Computed values

crystal  space group  case  functional  remark  Voronoi atomic spin population ρ [electrons]
4H-SiC  No. 186  Be-on-C substitution (BeC), 4H polytype, charge +1, spin 3/2, on the quasi-cubic site of C, about C3v symmetry, nucleus: Si with 3 C at 1.85 Å and 1 Be at 2.11 Å, 2.11 Å from the atom with the most spin  DD-PBE0 on HSE06 geometries  this charge is never the stable one  0.224